{"formula": "atomic I adsorbed on Si-terminated ZrSi2(021) (axes c < a < b)", "xc": "optB88-vdW//rev-vdW-DF2", "remark": "the same calculation in rev-vdW-DF2 missed its lab check", "adsorption energy E_ads (negative = bound) [eV]": -2.98, "formation energy relative to HI(g) and H₂(g) [eV]": -1.90}
{"formula": "AlCl₃ at the H-terminated 4H-SiC(0001̄) surface, one H atom per topmost C", "case": "coverage 1.02 per nm², intact", "xc": "ωB97M-V//r2SCAN+rVV10", "remark": "not checked against measurements; counts from the monomer, though the vapour can be largely dimers", "adsorption energy (negative if bound) [eV]": -0.52}
{"formula": "β-Si₃N₄(0001) with 6.0 Si-H and 6.0 NH per nm² and adsorbed HfCl₄", "case": "coverage 0.67 per nm², intact", "xc": "rev-vdW-DF2//r2SCAN+rVV10", "remark": "not checked against measurements", "adsorption energy (negative if bound) [eV]": -0.57}
{"formula": "Si₂H₆ adsorbate on monoclinic HfO₂(001) bearing 7.6 bridging F per nm² from fluorination", "case": "coverage 0.95 per nm², intact", "xc": "RPBE-D3//r2SCAN+rVV10", "remark": "not checked against measurements; one of several forms of this termination; the surface is metastable, as it has a lower form", "adsorption energy (negative if bound) [eV]": -0.48}
{"formula": "vinyltrimethylsilane adsorbed on α-cristobalite SiO2(101) with 4.9 single silanols per nm²", "case": "coverage 0.61 per nm², intact", "xc": "ωB97M-V//r2SCAN+rVV10", "remark": "the same calculation in r2SCAN+rVV10 missed its lab check", "adsorption energy (negative if bound) [eV]": -0.63}
{"formula": "Si(OEt)4 adsorbed on Si(110), with one H on each top Si atom", "case": "coverage 0.80 per nm², intact", "xc": "RPBE-D3//r2SCAN+rVV10", "remark": "not checked against measurements", "adsorption energy (negative if bound) [eV]": -0.59}
{"formula": "Mo(N(CH3)2)4 adsorbed on Mo(110) precovered with 1.7 N(CH3)2 per nm²", "case": "1.75 nm² cell", "xc": "RPBE//rev-vdW-DF2", "remark": "the same calculation in rev-vdW-DF2 missed its lab check on clean surfaces", "adsorption energy E_ads (negative = bound) [eV]": 0.23}
{"formula": "CH₂NH_ads on ruthenium (101̄1)", "xc": "rev-vdW-DF2", "remark": "this method missed its lab check", "adsorption energy E_ads (negative = bound) [eV]": -2.44, "ΔE_form with CH₄, NH₃ and H₂ gases as the energy reference [eV]": -0.03}
{"formula": "ZnEt2 adsorbed on Ge(100)-(2×1), with one Cl on each dimer atom", "case": "coverage 0.78 per nm², intact", "xc": "HSE06-D3//r2SCAN+rVV10", "remark": "not checked against measurements; at best metastable, as a reacted form is lower in r2SCAN+rVV10", "adsorption energy (negative if bound) [eV]": -0.42}
{"formula": "HI_ads on tungsten (110)", "xc": "optB88-vdW//rev-vdW-DF2", "remark": "the same calculation in rev-vdW-DF2 missed its lab check", "adsorption energy E_ads (negative = bound) [eV]": -0.79}
{"formula": "SiH2(NHtBu)2 adsorbed on TiN(111), with a full layer of NH in the places of the next N", "case": "coverage 0.68 per nm², intact", "xc": "vdW-DF2", "remark": "not checked against measurements; an idealized termination", "adsorption energy (negative if bound) [eV]": -0.75}
{"formula": "SF6 adsorbed on bare α-Al2O3(0001)", "case": "coverage 0.73 per nm², intact", "xc": "rev-vdW-DF2//r2SCAN+rVV10", "remark": "not checked against measurements", "adsorption energy (negative if bound) [eV]": -0.33}
{"formula": "aniline adsorbed on bare monoclinic ZrO2(-111)", "case": "coverage 0.75 per nm², intact", "xc": "RPBE-D3//r2SCAN+rVV10", "adsorption energy (negative if bound) [eV]": -1.48}
{"formula": "ZnEt2 adsorbed on fluorinated β-Ga2O3(010), with 2.9 terminal F and 8.7 bridging F per nm²", "case": "coverage 0.73 per nm², intact", "xc": "rev-vdW-DF2//r2SCAN+rVV10", "remark": "not checked against measurements; the surface is metastable, as it has a lower form; at best metastable, as a reacted form is lower in r2SCAN+rVV10; a bond of the surface opens", "adsorption energy (negative if bound) [eV]": -1.02}
{"formula": "AlHCl₂_ads on rhodium (111)", "xc": "rev-vdW-DF2", "remark": "this method missed its lab check", "adsorption energy E_ads (negative = bound) [eV]": -2.86, "formation energy relative to Al(s), HCl(g) and H₂(g) [eV]": -4.53}
{"formula": "ZrCl₄ on the (101) face of fluorinated anatase TiO₂ with 5.2 terminal F and 5.2 bridging F per nm²", "case": "coverage 0.86 per nm², intact", "xc": "HSE06-D3//r2SCAN+rVV10", "remark": "not checked against measurements", "adsorption energy (negative if bound) [eV]": -0.70}
{"formula": "RuO₄ adsorbed on a freestanding MoS₂ monolayer with one S vacancy per 16 top-layer S sites", "case": "coverage 0.72 per nm², intact", "xc": "ωB97M-V//r2SCAN+rVV10", "remark": "not checked against measurements; at best metastable, as a reacted form is lower in r2SCAN+rVV10", "adsorption energy (negative if bound) [eV]": -0.38}
{"formula": "N₂O on the bare cobalt (0001) surface", "case": "coverage 1.19 per nm², intact", "xc": "r2SCAN+rVV10", "remark": "this method missed its lab check; at best metastable, as a reacted form is lower in r2SCAN+rVV10", "adsorption energy (negative if bound) [eV]": -0.91}